Computed values

Zn3CdAu6 [P21/m] by r2SCAN → average volume per atom 16.6 A^3/atom
LaGeBi [Cmcm] by r²SCAN+rVV10 → bulk modulus 64 GPa
Bi16SnO40S7 (001) [P1] by r2SCAN (remark: may be polar) → surface energy σ 0.46 J m-2
hafnon (HfSiO4), (100)-oriented surface by r2SCAN → electron affinity (semilocal DFT) 2.31 eV, VBM depth below vacuum (semi-local functional) 8.30 eV